First-principles data

An O atom (bonded to 2 In and 1 Ga at 1.84 to 2.20 Å) in amorphous oxide with a metal composition of In:Ga:Zn = 2:3:1 (quenched structure 4, no defects) was studied in DFT-r2SCAN (remark: such values missed their lab check; a learned potential made the glass), where its C_Q(¹⁷O) equals 4.15 MHz and its asymmetry parameter η of the electric field gradient tensor equals 0.44. Within RPBE, Nb (niobium) in Im-3m (pure shear stress on the (112) plane in the [11-1] direction) (remark: the same calculation in r2SCAN missed its lab check; in r2SCAN an instability sets in before the peak) is found to have an ideal shear strength (ISS) taken as the first peak in true stress of 13.2 GPa. Within harmonic transition-state theory on RPBE//rev-vdW-DF2, the bond scission of adsorbed Al(CH3)F2 that gives Al(CH3)F* and F* on platinum (111) (remark: a bond is so stretched that an adsorbate may be little more than its pieces) is found to have a log10 of the forward rate constant in s⁻¹ at 200 °C of -3.3, a log10 of the forward rate constant in s⁻¹ at 300 °C of -0.6, a log10 of the forward rate constant in s⁻¹ at 400 °C of 1.3 and a log10 of the site-normalized backward rate constant in s⁻¹ at unit coverages, 300 °C of 12.6. Within DFT-r2SCAN, an In atom (with a share of the trapped electrons; neighbours O at 2.19, 2.22, 2.38 and 2.50 Å; nearest metal Ga at 2.70 Å; 1.72 Å from the defect) at an O vacancy holding one H (charge -1; as H on metal; the missing O was bonded to 2 In, 1 Ga and 1 Zn; nearest metals In at 1.7 Å, Ga at 1.8 Å, Zn at 2.3 Å, In at 2.5 Å and Zn at 3.8 Å) in amorphous oxide with a metal composition of In:Ga:Zn = 4:1:1 (remark: a learned potential made the glass; metals trap two of the electrons, and in HSE06 such forms are almost never as stable as charge +1) is found to have a defect-induced increase in the s-electron population of the atom's sphere of 0.19. Within r2SCAN+rVV10, rock salt Al0.67Sc0.33N with Zn on 8.33% of the cation sites and Ti on 8.33% of the cation sites (stress-free, one quasi-random Al24Sc16Ti4Zn4N48 cell) is found to have an average AIM (Bader) charge of Al of 2.52 e, an average AIM (Bader) charge of Sc of 1.89 e, an average AIM (Bader) charge of Zn of 1.15 e, an average AIM (Bader) charge of Ti of 2.08 e and an average AIM (Bader) charge of N of -2.16 e. Within r2SCAN on HSE06 geometries, As incorporated on the N sublattice paired with a F interstitial in wurtzite gallium nitride in P63mc (charge 0, spin 1/2, about Cs symmetry, nucleus: Ga with 4 N at 1.97 to 2.01 Å and 1 F at 2.04 Å, 3.79 Å from the atom with the most spin, mean of 2 alike) (remark: this charge is never the stable one; the isotropic part lacks core polarization; in a test radical the isotropic part was over 25% off the all-electron value) is found to have an isotropic hf interaction constant a of ⁶⁹Ga of -13.5 MHz and a dipolar hyperfine coupling T(⁶⁹Ga) (A∥ = A_iso + 2T) of 0.51 MHz. Within DFT-HSE06, Cr incorporated on the B sublattice in BN (boron nitride) in F-43m (charge -1, spin 2, about Cs symmetry, nucleus: N with 3 B at 1.49 to 1.51 Å and 1 Cr at 1.86 Å, 1.86 Å from the atom with the most spin, mean of 2 alike) is found to have an a_iso(¹⁴N) of -2.03 MHz, a ¹⁴N anisotropic hyperfine constant b (A∥ = a + 2b) of 0.57 MHz, a quadrupolar coupling constant C_Q for nitrogen-14 of -2.88 MHz, a η_Q of 0.13, a Voronoi spin population of the atom of 0.064 electrons and an integrated s spin density inside the atomic PAW sphere of -0.003 electrons. Within DD-PBE0 on HSE06 geometries, Si on Zr's site next to Ti on Zr's site in monoclinic ZrO2 in P21/c (charge -1, spin 1/2, about C1 symmetry) is found to have a spin population summed over all O atoms of 0.08 electrons, a spin population summed over all Si atoms of 0.00 electrons, a spin population summed over all Ti atoms of 0.90 electrons and a spin population summed over all Zr atoms of 0.02 electrons.